Simulation summary

[PBEsol] ordered Sc0.75In0.25N (space group I4/mmm): lowest optical phonon frequency at Γ (imaginary shown as negative) = 169.2 cm⁻¹, mean phonon thermal conductivity κph at a temperature of 300 K = 16.37 W m-1 K-1, κ_lat ⊥ c at 300 K = 17.21 W m-1 K-1, c-axis lattice thermal conductivity at 300 K = 14.68 W m-1 K-1, average lattice thermal conductivity of the isotopically pure crystal at 300 K = 16.38 W m-1 K-1
[PBEsol] SrB2PtO6 (space group R-3), at 8 GPa: lowest optical phonon frequency at Γ (imaginary shown as negative) = 127.6 cm⁻¹, direction-averaged optical dielectric constant = 4.465, polarization-averaged long-wavelength refractive index = 2.113, optical birefringence (extraordinary minus ordinary) = -0.392
[r2SCAN] Ba1 Cu2 Te2 (space group P-3m1): lowest optical phonon frequency at Γ (imaginary shown as negative) = 38.66 cm⁻¹
[r2SCAN] Fe1 O7 P2 Zn1 (space group P1): lowest optical phonon frequency at Γ (imaginary shown as negative) = 67.59 cm⁻¹
[HSE06] As1 Ni1 Sc2 (space group Amm2), biaxially strained by -3% in the (001) plane: lowest optical phonon frequency at Γ (imaginary shown as negative) = 143.8 cm⁻¹
[r2SCAN] Pd1 V5 (space group Cmmm), [001] axis strained uniaxially by -0.75%: lowest optical phonon frequency at Γ (imaginary shown as negative) = 142.7 cm⁻¹
[r2SCAN] Li2InAlSeS3 (space group P1), -0.8% biaxial strain in the (001) plane: lowest optical phonon frequency at Γ (imaginary shown as negative) = 89.02 cm⁻¹
[PET-OMat-S (machine-learned potential)] Al1 B1 Ga2 Sb4 (space group P3m1): lowest optical phonon frequency at Γ (imaginary shown as negative) = 35.23 cm⁻¹
[r2SCAN] Co2 Cr1 Ta2 V1 (space group C2/m): lowest optical phonon frequency at Γ (imaginary shown as negative) = 96.46 cm⁻¹
[HSE06] Ti4PtAg (space group Cmmm) (remark: doubtful: it relaxed to a cell whose proportions differ from the given one's by over 8%): lowest optical phonon frequency at Γ (imaginary shown as negative) = 36.04 cm⁻¹
[PET-OMAD-S (machine-learned potential)] B1 Ga4 P5 (space group R3m): lowest optical phonon frequency at Γ (imaginary shown as negative) = 57.68 cm⁻¹
[r2SCAN] B19 VPt, +1.6% [010] uniaxial strain, lateral dimensions fixed: lowest optical phonon frequency at Γ (imaginary shown as negative) = 65.16 cm⁻¹
[PBEsol] Pt2 Sc1 (space group I4/mmm): lowest optical phonon frequency at Γ (imaginary shown as negative) = 59.76 cm⁻¹
[CHGNet 0.3.0 (machine-learned potential)] F1 H2 Tl3 (space group Immm), under 1.5 GPa: lowest optical phonon frequency at Γ (imaginary shown as negative) = -139.9 cm⁻¹
[MACE-MPA-0 (machine-learned potential)] Ni1 V4 (space group C2/m), using the V4Rh cell parameters: lowest optical phonon frequency at Γ (imaginary shown as negative) = 89.07 cm⁻¹
[PBEsol] Ag1 La1 Se3 Sr1 (space group Cmcm): lowest optical phonon frequency at Γ (imaginary shown as negative) = 37.31 cm⁻¹, direction-averaged optical dielectric constant = 7.524, polarization-averaged long-wavelength refractive index = 2.743